With vdW-DF3-opt1, we obtain for MgPb2HgSe4 [I-42m] a computed bandgap energy of 0.45 eV.

Calculations on OsCd2C6N6 [P-31m] with r2SCAN yield a lattice constant a of 6.362 Å and a c lattice constant of 6.617 Å.

With HSE06, we obtain for CdSnO2 [P2_1/m] a computed bandgap energy of 1.58 eV.

With BEEF-vdW, we obtain for Hf2CuSi4 [Cmcm] a computed bandgap energy of 0.00 eV.

Calculations on a (010)-oriented film of thallium fluoride (approx. thickness 9 Å, Cs instead of the outermost Tl) with HSE06 yield an electron affinity (EA) of 0.62 eV.

Calculations on Ca substituting for La in Ba3Mg4La [P4/mmm] (1 in 4) with PBEsol yield a DOS near EF (about ±0.4 eV) of 0.994 states/eV per atom.

With r2SCAN, we obtain for an Al substitutional on Nb in rock salt niobium carbide [Fm-3m] (1 of 27 replaced) (remark: doubtful) a substitution energy E_sub of 1.62 eV.

Calculations on CoIn8 [P31m] with LDA yield a DOS near EF (about ±0.4 eV) of 0.529 states/eV per atom.

With BLYP, we obtain for Ir5Rh(1 1 0) surface [Amm2] (4.6 Å thick) a WF of 4.59 eV.

Calculations on Co2MgAl [I4/mmm] with PBEsol yield a volume per atom of 12.1 A^3/atom.

With r2SCAN, we obtain for ordered Sn0.5Ge0.5Te [Cm] a volume per atom of 30.6 A^3/atom.

Calculations on ZrCu4Al8 [Immm] with BEEF-vdW yield a DOS near EF (about ±0.4 eV) of 0.341 states/eV per atom.

With SOGGA, we obtain for ordered PdIn0.75Al0.25(1 1 0) surface [P4/mmm] (11.1 Å thick) (remark: doubtful: it includes the strain energy of another functional's geometry) a specific surface energy of 1.19 J/m^2.

Calculations on a nanosheet of ordered Hf0.5Ti0.5S0.5Se1.5 [Pm] (layer count 2) with r2SCAN+D3(BJ) yield an avg. NN distance rNN of 2.522 Å, a vertical distance between the top and bottom atoms of 9.240 Å and a mean layer spacing of 6.077 Å.

Calculations on PtAs [P6_3/mmc] with EV93 yield a DOS near EF (about ±0.2 eV) of 0.495 states/eV per atom and a mean Fermi speed of 6.430 10⁵ m/s.

With r2SCAN, we obtain for AuAg2In(1 0 0) surface [I4/mmm] (8.2 Å thick) (remark: doubtful) a DOS near EF (about ±0.2 eV) of 0.368 states/eV per atom.